DFT results

Within PBEsol on r2SCAN geometries, Na on Ni's site in NiSi2 in Fm-3m (rich limits set by the pure elements or spontaneous vacancies, ignoring other compounds) (remark: not checked against measurements) is found to have a solution energy (Ni-rich, Na from bulk Na) of 6.15 eV and a solution energy (Si-rich, Na from bulk Na) of 4.80 eV.
Within r2SCAN+rVV10 on r2SCAN geometries, an Ge atom dissolved interstitially in amorphous La2O3 (charge +4, Fermi level at mid-gap, mean over cells' lowest sites) (remark: not checked against measurements; a learned potential made the glass; the glass settled further in some cells) is found to have a solution energy (against bulk Ge) of -0.40 eV and a solution energy (against a free Ge atom) of -4.46 eV.
Mo_i in IrSi in #62 was studied in RPBE on r2SCAN geometries (remark: not checked against measurements), where its solution energy (against bulk Mo) equals 2.82 eV.
Cd_Al in Ti2AlC in #194 was studied in r2SCAN (remark: not checked against measurements), where its solution energy (against bulk Cd and bulk Al) equals 0.91 eV.